Computed values

## 3C-SiC (F-43m), P on Si's site next to interstitial H, 3C polytype, charge +1, spin 1/2, about C3v symmetry, nucleus: Si with 4 C at 1.86 to 1.92 Å, 2.66 Å from the atom with the most spin, mean of 3 alike
DD-PBE0 on HSE06 geometries results
remark: this charge is never the stable one; the isotropic part lacks core polarization
Si-29 contact hyperfine constant: -36.6 MHz
anisotropic HF interaction constant b for ²⁹Si (defined by A∥ = a + 2b): -1.23 MHz

## silicon, Mn at an interstitial site complexed with substitutional Ga (Mn_i–Ga_Si), charge 0, spin 2, about Cs symmetry, nucleus: Si with 3 Si at 2.34 to 2.39 Å, 1 Ga at 2.45 Å and 1 Mn at 2.77 Å, 2.77 Å from the atom with the most spin
DD-PBE0 on HSE06 geometries results
remark: the isotropic part lacks core polarization
Si-29 contact hyperfine constant: -6.12 MHz
anisotropic HF interaction constant b for ²⁹Si (defined by A∥ = a + 2b): -1.03 MHz